r2SCAN on r2SCAN+rVV10 geometries gives a free-standing (011) film of 8 cation layers cut from polar orthorhombic (Pca21) Hf0.5Zr0.5O2 (polar axis c, Hf and Zr in alternate planes, with 2 × (OH⁻ added on the positive face and H⁺ added on the negative face) per 37 Å² cell) (remark: not checked against measurements; includes the effect of the field from its faces' net charge; the bare film is only metastable; it may have no barrier to the lower form; only metastable) an adsorption energy ΔE<sub>ads</sub> of H<sub>2</sub>O on the bare slab, normalized per pair of surface charges added (negative if stabilizing) of -1.683 eV.

transition-state theory on HSE06-D3(BJ)//r2SCAN+rVV10 gives the etch step NF3(g) → F (on 1 Zn) + NF2 (on 1 S) (NF3 breaking its N-F bond) on bare ZnS(110) (zinc-blende phase) (1.22 nm^2 surface supercell) (remark: not checked against measurements) a log10 of the rate per empty site in s⁻¹ for gas-phase reactant at 1 Torr crossing the barrier at 25 °C of -8.7, a log10 of the rate per empty site in s⁻¹ for gas-phase reactant at 1 Torr crossing the barrier at 250 °C of -4.2, a log10 of the rate per empty site in s⁻¹ for gas-phase reactant at 1 Torr crossing the barrier at 600 °C of -1.6, a log10 of the rate coefficient in s⁻¹ for crossing the activation barrier from the adsorbed state, 25 °C of -1.0 and a log10 of the rate coefficient in s⁻¹ for crossing the activation barrier from the adsorbed state, 250 °C of 4.5.

r2SCAN+rVV10 gives the reaction Te (adatom) + As (top layer) → Te (top layer) + As (adatom) (an adatom's exchange into the top layer) on adsorbate-free InAs(110) (periodic surface cell, 1.57 nm²) (remark: not checked against measurements) an activation barrier of 0.66 eV and a ΔE‡_rev of 0.51 eV.

r2SCAN on HSE06 geometries predicts that S on N's site next to a vacancy of N in BN (space group F-43m) (charge +1, spin 1/2, about Cs symmetry, nucleus: B with 4 N at 1.55 to 1.56 Å, 2.48 Å from the atom with the most spin, mean of 3 alike) (remark: a lower, rearranged state exists; in a test radical the isotropic part was over 25% off the all-electron value) has a ¹¹B isotropic HFCC of 9.17 MHz and a dipolar hyperfine coupling T of ¹¹B (A∥ = a<sub>iso</sub> + 2T) of 1.06 MHz.

r2SCAN-D4//ωB97X-D3(BJ) gives the gas-phase ligand-exchange reaction Ta(CH₃O)₅ + AlCl₃ → Ta(CH₃O)₄Cl + Al(CH₃O)Cl₂ (remark: not checked against measurements) a ΔH<sub>TS</sub> (298 K, singlet, step 1 of 2, vs. separated reactants) of -160.6 kJ mol⁻¹.

DFT-r2SCAN predicts that an O atom (bonded to 1 In and 2 Ga; 3.07 Å from the defect) (the lower in coupling of 2 such) at interstitial H (charge -1; as H on metal; nearest metals Ga at 1.5 Å, In at 2.3 Å, Ga at 3.2 Å, In at 3.3 Å and Ga at 3.3 Å) in a-In-Ga-O (cation ratio In:Ga = 1:1) (remark: such values missed their lab check; a learned potential made the glass; usually not the lowest form at this charge) has a ¹⁷O quadrupole coupling constant (C_Q) of 4.69 MHz and an EFG tensor asymmetry of 0.17.

binary-encounter-Bethe (BEB) theory on G0W0 levels//ωB97X-D3(BJ) gives gaseous GeO (name: germanium monoxide) (remark: not checked against measurements) an electron-impact ionization rate constant (Maxwellian EEDF, T<sub>e</sub> = 2 eV) of 1.3e-16 m³/s, an electron-impact ionization rate constant (Maxwellian EEDF, T<sub>e</sub> = 3 eV) of 1.1e-15 m³/s, an electron-impact ionization rate constant (Maxwellian EEDF, T<sub>e</sub> = 5 eV) of 7.4e-15 m³/s and an electron-impact ionization rate constant (Maxwellian EEDF, T<sub>e</sub> = 10 eV) of 3.7e-14 m³/s.

DFT-r2SCAN gives cleavage fracture on (10-10) planes in hexagonal zirconium diboride (space group P6/mmm, no. 191) (AlB<sub>2</sub> structure, interlayer spacing of 0.91 Å at the cleavage plane before separation, one face B-terminated and the other Zr-terminated) (remark: r2SCAN probably overstates the clean faces' magnetism) a cohesive stress at a rigid separation of 0.15 Å of 29.1 GPa, a cohesive stress at a rigid separation of 0.3 Å of 45.2 GPa, a cohesive stress at a rigid separation of 0.45 Å of 52.5 GPa, a cohesive stress at a rigid separation of 0.6 Å of 54.0 GPa, a cohesive stress at a rigid separation of 0.8 Å of 50.7 GPa and a cohesive stress at a rigid separation of 1.05 Å of 42.2 GPa.

DFT-r2SCAN predicts that an added Ir atom in a-Ta<sub>2</sub>O<sub>5</sub> (defect charge -1, energetically preferred site of each cell, arithmetic mean over cells) (remark: a learned potential made the glass) has a q<sub>Bader</sub>(Ir) of -0.10 e and a total spin moment M<sub>tot</sub> of 0.0 μ_B.

optB86b-vdW on r2SCAN geometries predicts that Bi diffusion via vacancies in orthorhombic zirconium disilicide (space group Cmcm, no. 63) (Si-site substitution with a V_Si partner, c < a < b setting) (remark: not checked against measurements; activation energies built on it missed their lab check) has an energy barrier for migration parallel to [100] of 0.97 eV, an upper limit of the migration energy within the (010) plane of 0.99 eV, an upper bound on the barrier to 3D long-range migration, E<sub>m</sub> of 2.71 eV and a highest saddle-point energy for solute jumps, relative to the most stable solute–vacancy pair of 0.37 eV.

DFT-HSE06 gives a complex of a substitutional Hf impurity at the Al site and a missing Al atom (Hf<sub>Al</sub>–v<sub>Al</sub>) in theta-alumina (space group C2/m, no. 12) (charge +1, spin 3/2, on the Al site with 4 O at a mean 1.77 Å and the Al site with 4 O at a mean 1.77 Å, about Cs symmetry, nucleus: Al with 4 O at 1.74 to 1.80 Å, 1.8 Å from the atom with the most spin, mean of 2 alike) (remark: the ground state is unsure; the isotropic part lacks core polarization) a principal ²⁷Al hyperfine coupling of smallest magnitude of -8.24 MHz, an intermediate-magnitude principal component of A(²⁷Al) of -9.35 MHz and a largest-magnitude principal value of the ²⁷Al hyperfine tensor of -9.63 MHz.

DFT-r2SCAN gives In2O3 (Ia-3) with Nb on 1.56% of the In sites (4.8×10²⁰ cm⁻³) (periodic array of neutral dopants, site beside 6 O, at the undoped r2SCAN lattice, site symmetry 2, no spin-orbit coupling) (remark: not checked against measurements) a Fermi level referenced to the CBM in the charged, jellium-compensated undoped cell with as many conduction electrons of 1.212 eV.

r2SCAN+rVV10 on r2SCAN geometries gives one impact of a neutral 50 eV Ar atom on single-silanol α-cristobalite SiO<sub>2</sub>(101) (4.9 nm⁻²) dosed with 2.5 nm⁻² HCl (incident along the normal, on a line that passes 1.64 Å from O 0.3 Å below the top and 1.97 Å from H at the top, slab at 0 K) (remark: not checked against measurements; a longer run might end differently; one trajectory, not a mean) a net reaction energy of the Ar impact, relaxed slab with Ar and all ejecta at rest, against the untouched slab and free projectile of 11.37 eV.

DFT-r2SCAN gives a substitutional H on an O site in amorphous indium aluminum oxide (In/Al = 2/1) (q = +1, H–In = 1.79 and 2.01 Å, nearest O at 2.60 Å from H) (remark: a learned potential made the glass; this method's wavenumbers just missed their lab check) a harmonic ν<sub>max</sub> of H of 1651 cm-1 and a net Bader charge of H of -0.43 e.

optB86b-vdW on r2SCAN geometries predicts that Y impurity in cubic trinickel silicide (space group Pm-3m, no. 221) (chemical-potential range limited by precipitation of the pure elements or by vacancies forming spontaneously, without other compounds as competing phases) (remark: the same calculation in r2SCAN missed its lab check) has an activation energy for Ni-vacancy-mediated diffusion at equilibrium under Ni-rich conditions, referenced to the most stable site of 4.07 eV and an activation energy for Ni-vacancy-mediated diffusion at equilibrium under Si-rich conditions, referenced to the most stable site of 1.48 eV.

HSE06 on r2SCAN geometries gives a Zn atom (bonded to 5 O; 3.51 Å from the defect) at an O vacancy with one H 2.8 Å away (charge -1; as H on metal; the missing O was bonded to 1 In, 1 Ga and 2 Zn; the metals nearest to the vacant site are Ga at 1.5 Å, In at 1.8 Å, Zn at 2.7 Å, Zn at 2.9 Å and Zn at 3.0 Å) in amorphous indium gallium zinc oxide with an atomic ratio of In:Ga:Zn = 3:1:2 (remark: such values missed their lab check; a learned potential made the glass; it may ionize in a larger cell; metals trap two of the electrons, and in HSE06 such forms are almost never as stable as charge +1) a ⁶⁷Zn quadrupole coupling C_Q (eQV_zz/h) of -20.6 MHz.

r2SCAN+rVV10//rev-vdW-DF2 gives the decomposition of *(CH₃)₂NNH₂ to *N(CH₃)₂ and *NH₂ on C₆H₆-modified Mo(110) (C₆H₆ coverage 1.7 nm⁻²) (1.75 nm² cell) (remark: the same calculation in rev-vdW-DF2 missed its lab check on clean surfaces' barriers) a forward barrier E<sub>a</sub>,fwd, referenced to the adsorbed reactant of 0.32 eV.

collision-limit rate theory on ωB97M-V//ωB97X-D3(BJ) gives MoH<sub>3</sub>Cl<sub>2</sub> + H<sub>2</sub> → MoH<sub>4</sub>Cl + HCl (gas-phase protonolysis) (remark: this method missed its lab check on rates; no saddle was found, and the real rate may be far lower) a base-10 logarithm of an upper limit to the limiting high-pressure rate constant k<sub>∞</sub> in cm³ molecule⁻¹ s⁻¹ at 100 °C of -27.6, a base-10 logarithm of an upper limit to the limiting high-pressure rate constant k<sub>∞</sub> in cm³ molecule⁻¹ s⁻¹ at 200 °C of -23.4, a base-10 logarithm of an upper limit to the limiting high-pressure rate constant k<sub>∞</sub> in cm³ molecule⁻¹ s⁻¹ at 300 °C of -20.7 and a base-10 logarithm of an upper limit to the limiting high-pressure rate constant k<sub>∞</sub> in cm³ molecule⁻¹ s⁻¹ at 400 °C of -18.8.

binary-encounter-Bethe (BEB) theory on G0W0 levels//ωB97X-D3(BJ) gives gaseous RhCp(C4H6) (name: (butadiene)(cyclopentadienyl)rhodium) (remark: not checked against measurements) a total ionization cross section at an incident electron energy of 8 eV of 0.176 Å², a total ionization cross section at an incident electron energy of 10 eV of 1.45 Å², a total ionization cross section at an incident electron energy of 12 eV of 3.35 Å², a total ionization cross section at an incident electron energy of 15 eV of 6.92 Å², a total ionization cross section at an incident electron energy of 20 eV of 13.3 Å² and a total ionization cross section at an incident electron energy of 30 eV of 22.3 Å².

RPBE on r2SCAN+rVV10 geometries gives a short-circuited Co(0001)/ZrO<sub>2</sub>(111)/Co(0001) capacitor with a polar Pca2_1 film (6 cation layers thick, hcp Co strained to match the film, abrupt interfaces, single domain, polarization relative to cubic fluorite) (remark: the same calculation in HSE06 missed its lab check; an electrode reconstructed) an electron barrier Φ<sub>e</sub> at the interface with negative bound polarization charge of 1.25 eV, an electron Schottky barrier height with polarization pointing toward the interface of 1.29 eV, a hole injection barrier at the electrode from which the polarization points away of 2.66 eV and a Schottky barrier for holes Φ<sub>Bp</sub> (P toward the contact) of 2.62 eV.

r2SCAN+rVV10 predicts that the etch step (*O)SiF3 + HF(g) + HF(g) → *OH + HF(g) + SiF4(g) (HF breaking the last Si-O back bond, with a second HF as the proton's relay; once the site has reacted with 2 HF; the site also has a dative bond to *NH2) on amorphous Si<sub>2</sub>N<sub>2</sub>O surface bearing 1.7 NH<sub>2</sub> groups, 3.4 OH groups and 3.4 NH groups per square nanometer (Si with initial-state bonds to F at 1.64, 1.64 and 1.67 Å, to N at 1.75 Å and to O at 1.77 Å, 1.77 Å bond cleaving, in a 1.18 nm² cell) (remark: its edge-sharing tetrahedra may be unusually reactive; one patch of a glass that a learned potential made; one site of one small amorphous model; the reference surface relaxed to a lower form; the surface is metastable, as it has a lower form) has a ZPE(separated products) − ZPE(separated reactants) of 0.03 eV.

HSE06 on r2SCAN+rVV10 geometries gives Sr-doped polar orthorhombic ZrO<sub>2</sub> (Pca2₁) with Sr on 6.25% of cation sites and charge-compensating vacancies on 3.12% of O sites (uniform cation-plane-crossing switching path through Pbcm (oxygen crosses), (001) film, ε<sub>biax</sub> = 0%, one quasirandom Zr<sub>30</sub>Sr<sub>2</sub>O<sub>62</sub> cell) (remark: not checked against measurements) an activation barrier for ferroelectric switching of 145.6 meV per formula unit.

harmonic transition-state theory on rev-vdW-DF2 gives Si<sub>2</sub>H<sub>6</sub>* → SiH<sub>3</sub>SiH<sub>2</sub>* + H* on acac-precovered Ir(211) (1.6 acac/nm²) (1.82 nm² cell, acac: acetylacetonate) (remark: this method missed its lab check on clean surfaces' barriers; the layer has a lower arrangement that the search missed; the search may have missed a lower arrangement of the layer; the saddle is mainly another motion than the bond's breaking; may be too fast, as any rise to the separated fragments isn't counted; a reactant or product has no intact minimum) a log₁₀ of the reaction probability per gas-surface collision at 300 °C, without blocking by the layer of -0.2.

TASK on r2SCAN+rVV10 geometries predicts that HfS<sub>2</sub> (P-3m1) with 4.17% Nb substitution for Hf (6.2×10²⁰ cm⁻³) (bulk layered crystal, periodic array of neutral dopants, at the undoped r2SCAN+rVV10 lattice, site symmetry 2/m, no spin-orbit coupling) (remark: not checked against measurements; another form is close in energy, and other methods may prefer it) has a calculated average energy of the second-lowest majority-spin Nb d gap state above the VB edge of 1.55 eV, a calculated bottom of the second-lowest majority-spin Nb d level in the gap (above the valence band edge) of 1.46 eV, a calculated top of the second-lowest majority-spin Nb d level in the gap (above the valence band edge) of 1.59 eV, a second-lowest majority-spin Nb-d gap level occupancy of 0.0 % and a share on Nb of the second-lowest majority-spin Nb d level in the gap of 61 %.